DFT results

## h-BN (P63/mmc), Be on B's site next to Be on B's site, at the measured lattice, charge -1, spin 1/2, about C2 symmetry, nucleus: B with 3 N at 1.41 to 1.44 Å, 1.41 Å from the atom with the most spin
PBEsol on HSE06 geometries results
isotropic ¹¹B hyperfine coupling constant: -16.7 MHz
¹¹B anisotropic hyperfine constant b (A∥ = a + 2b): 2.60 MHz
e²qQ/h for ¹¹B: 3.57 MHz
Voronoi spin population of the atom: 0.009 electrons